Computed values

When Zn replacing Pd in CsCl-type InPd (1 in 16) is calculated with DFT-PBEsol, the density of states N(E) averaged over approximately EF ± 0.4 eV is 0.335 states/eV per atom.

When Ge replacing Al (next to 6 Al, 1 Co, 1 Cu and 3 Rh) in RhCoCu2Al6 intermetallic in No. 156 (1 in 18) is calculated with DFT-HSE06, the density of states N(E) averaged over approximately EF ± 0.4 eV is 0.219 states/eV per atom.

When Cu replacing Ti in B2 RuTi (6.25% Cu) is calculated with r2SCAN-L, the density of states N(E) averaged over approximately EF ± 0.4 eV is 0.371 states/eV per atom.

When Cd replacing Sn in Ti4CoSn intermetallic in No. 124 (1 in 4) is calculated with DFT-PBEsol, the density of states N(E) averaged over approximately EF ± 0.4 eV is 1.369 states/eV per atom.

When Ga substituting for Ge (site 2 of 3) in Y2Pt3NiGe4 in C222 (1 in 12) is calculated with DFT-r2SCAN, the density of states N(E) averaged over approximately EF ± 0.4 eV is 0.502 states/eV per atom.

We ran DFT-HSE06 on a neutral vacant Ca site in CaCu2Zn3 intermetallic in No. 191 (36-atom cell) and found that its density of states N(E) averaged over approximately EF ± 0.4 eV is 0.355 states/eV per atom.

When Mo replacing Nb in hafnium niobium tungsten carbide Hf2NbWC4 in No. 2 (1 in 4) is calculated with HISS, the density of states N(E) averaged over approximately EF ± 0.4 eV is 0.206 states/eV per atom.

We ran DFT-r2SCAN on Mn replacing Cr in tetragonal dichromium boride (1 in 16) and found that its density of states N(E) averaged over approximately EF ± 0.4 eV is 0.756 states/eV per atom.